Simulation summary

Within TPSS, tetragonal CaGaSiN (P4/nmm) is found to have a near-Fermi-level density of states (DOS, window half-width ≈ 0.2 eV) of 0.181 states/eV per atom.

Within PBEsol+SOC, TiRhCu2 (I4/mmm) is found to have a near-Fermi-level density of states (DOS, window half-width ≈ 0.2 eV) of 0.414 states/eV per atom.

trigonal Ge₃S₃Se₂Te (P3m1) was studied in r2SCAN, where its near-Fermi-level density of states (DOS, window half-width ≈ 0.2 eV) equals 0.291 states/eV per atom.

GeSi8C (R3m) (+1.5% biaxial strain in the (10-10) plane) was studied in LDA, where its near-Fermi-level density of states (DOS, window half-width ≈ 0.2 eV) equals 0.072 states/eV per atom.